1. Nb diffusion along the Σ11 (113)[1-10] symmetric tilt grain boundary in fcc Rh: DFT (PBEsol) (remark: the same calculation in r2SCAN missed its lab check) energy of substitutional Nb above the most favourable Nb configuration there 0.00 eV, relative stability of the Nb_Rh–V_Rh pair (energy above the most stable Nb state there) 1.51 eV
2. an extra Ag atom in amorphous Ga2O3, charge +2, Fermi level at mid-gap, mean over cells' lowest sites: DD-PBE0 on r2SCAN geometries (remark: not checked against measurements; a learned potential made the glass) E_sol vs. isolated Ag atom -1.71 eV
3. the transition state of the gas-phase protolysis SiH3N(CH3)2 + HN(CH3)2 → SiH2(N(CH3)2)2 + H2, singlet path: ωB97X-D3(BJ) incipient H–H bond length 1.10 Å, Mayer bond order of the nascent H–H bond 0.48
4. CH₃OH(ads) → CH₃O(ads) + H(ads) on Ru(0001) at a Cl precoverage of 5.9 nm⁻², slab area 1.02 × 10⁻¹⁴ cm² per cell: r2SCAN+rVV10//rev-vdW-DF2 (remark: the same calculation in rev-vdW-DF2 missed its lab check on clean surfaces' barriers; any barrier to entering the layer is left out) E_a,app (from the gas-phase reactant) 0.02 eV